DFT results

compound  space group  system  method  remark  avg. 1NN radial relaxation around the defect (+ outward, − inward) [Å]  max. displacement of host atoms [Å]
Hf2CSe  P63/mmc  neutral point defect Se_C, 32-atom cell  DFT-r2SCAN  -  0.231  0.233
Li4OsH6  R-3c  neutral point defect Os_Li (6-fold site), 44-atom cell  DFT-r2SCAN  -  -0.190  0.208
wurtz-kesterite Li2CoSnS4  -  neutral point defect Sn_Li (site 1 of 2), 32-atom cell  DFT-HSE06  -  0.310  0.574
Sc2CoSi2  P4/mbm  neutral point defect Co_Si, 30-atom cell  DFT-r2SCAN  -  -0.019  0.112
Ba2Pt4NiGe3  P-4m2  neutral point defect Vac_Pt (site 1 of 3), 30-atom cell  DFT-r2SCAN  -  0.045  0.182
SnGe2  Pmm2  neutral point defect Vac_Ge (site 4 of 8), 24-atom cell  DFT-r2SCAN  -  -0.216  0.367
Ta3V4Sn  P4/mmm  neutral Sn vacancy, 32-atom cell  DFT-r2SCAN  -  -0.087  0.200
TiCo2Pt  P42/mmc  neutral point defect Pt_Ti, 32-atom cell  DFT-PBEsol  -  -0.002  0.045
Sc4PtZn2Ga  R-3m  neutral Zn-on-Sc antisite (8-fold site), 32-atom cell  DFT-r2SCAN  -  -0.078  0.279
HfTiSi4  F222  neutral Hf vacancy, 36-atom cell  DFT-r2SCAN  -  -0.088  0.220
RhPdNi2Ge2  P4mm  neutral Pd-on-Ge antisite (next to 4 Ni, 4 Pd and 1 Rh), 24-atom cell  DFT-r2SCAN  -  0.083  0.282
Ti3Te2  I4/mmm  neutral point defect Vac_Ti (10-fold site), 45-atom cell  r²SCAN+D3(BJ)  -  -0.092  0.220
zirconium tetraiodide  C2/c  neutral point defect Vac_I (site 3 of 4), 40-atom cell  r²SCAN+D3(BJ)  -  0.387  0.506
Zn3Al2Te6  R3  neutral point defect Al_Zn, 33-atom cell  DFT-r2SCAN  -  0.008  0.074
In5GaP6  P3m1  neutral point defect Ga_P (site 1 of 6), 36-atom cell  DFT-r2SCAN  -  0.052  0.128
ScCo2C  P6222  neutral C vacancy, 36-atom cell  DFT-r2SCAN  doubtful  -0.217  0.252
Ag2HgSnS3Te  Cm  neutral point defect Vac_Te, 32-atom cell  DFT-HSE06  -  0.216  0.778
Rb4CuSi2O7  P-1  neutral point defect Vac_O (site 3 of 4), 28-atom cell  DFT-HSE06  -  -0.121  0.134
CdZn2S2Te  P3m1  neutral S vacancy (next to 1 Cd and 3 Zn), 24-atom cell  DFT-r2SCAN  -  -0.013  0.791
Ti8CO4  P-4m2  neutral point defect Vac_Ti (next to 4 O), 26-atom cell  DFT-r2SCAN  -  -0.009  0.088
ZrNb4CrC6  P2/m  neutral point defect Vac_Nb (site 2 of 2), 24-atom cell  DFT-r2SCAN  not the ground state  0.043  0.145
CrAuF6  R-3  neutral Cr vacancy, 32-atom cell  DFT-r2SCAN  -  0.325  0.336
Zr4NiGe  I422  neutral point defect Vac_Ge, 24-atom cell  DFT-r2SCAN  -  -0.033  0.143
Pd2CuAl3  P-3m1  neutral Al vacancy (14-fold site), 36-atom cell  DFT-PBEsol  -  -0.043  0.194
V2Ru3In  P4/mmm  neutral vanadium antisite on the In site, 24-atom cell  DFT-PBEsol  -  -0.044  0.082
AuAg5Te8  I-4  neutral Au-on-Ag antisite (next to 4 Te), 28-atom cell  DFT-PBEsol  -  -0.054  0.062
thallium(I) iodate  R3m  neutral point defect I_Tl, 45-atom cell  DFT-r2SCAN  -  0.101  0.439
Nb2Ni3Si  P63/mmc  neutral point defect Vac_Si, 36-atom cell  DFT-r2SCAN  -  -0.105  0.111
Ta5Ti3C8  C222  neutral point defect Vac_C (site 3 of 3), 32-atom cell  DFT-r2SCAN  -  0.100  0.136
Ba2MgAu4Ge3  P-4m2  neutral Mg-on-Au antisite (site 3 of 3), 30-atom cell  DFT-r2SCAN  -  0.158  0.306
MgLa2Cu3Zn4  P-4m2  neutral point defect Vac_Zn (site 2 of 3), 40-atom cell  DFT-r2SCAN  -  -0.046  0.093
Nb5MoC3N3  P3m1  neutral point defect C_N (site 1 of 3), 48-atom cell  DFT-r2SCAN  -  -0.012  0.015